compound & symmetry & case & functional & remark & near-Fermi-level density of states (DOS, window half-width ≈ 0.4 eV) [states/eV per atom] \\
\hline
V$_{6}$PtIn & #200 & - & DFT (r2SCAN) & - & 1.153 \\
TiAl$_{2}$ & #65 & - & vdW-DF & - & 0.486 \\
Ba$_{5}$InGa$_{2}$ & #140 & neutral Ga-on-In antisite, supercell size: 32 atoms & r2SCAN+SOC & - & 1.020 \\
Zr$_{5}$AlSn$_{3}$ & #193 & neutral Sn self-interstitial, supercell size: 36 atoms & DFT-PBEsol & - & 0.590 \\
HfAuZn4 & P6/mmm & neutral Au-on-Hf antisite, 36-atom cell & DFT (r2SCAN) & - & 0.325 \\
TiTaSi & #157 & - & BEEF-vdW & doubtful: the average over energy may be far from the value at the Fermi level itself, and can even change the other way & 0.800 \\
Ba$_{2}$Ti$_{5}$O$_{9}$ & #123 & neutral vacant Ba site, supercell size: 32 atoms & hybrid DFT (HSE06) & - & 0.225 \\
Ba$_{2}$PtGa & #160 & neutral vacant Ga site, supercell size: 28 atoms & DFT-PBEsol & - & 0.878 \\
ZrTa$_{2}$C$_{3}$ & #15 & neutral vacant Ta site (site 1 of 2), supercell size: 36 atoms & DFT-PBEsol & - & 0.260 \\
YScZn$_{6}$ & #123 & - & DFT (r2SCAN) & - & 0.282 \\
ScZr$_{3}$Zn$_{8}$ & #156 & neutral Zn-on-Zr antisite (next to 3 Sc, 12 Zn and 1 Zr), supercell size: 36 atoms & DFT-PBEsol & - & 0.801 \\
ordered Hf$_{0.5}$Zr$_{0.5}$V$_{2}$ & #216 & neutral vacant vanadium site, supercell size: 24 atoms & HSEsol+SOC & - & 1.304 \\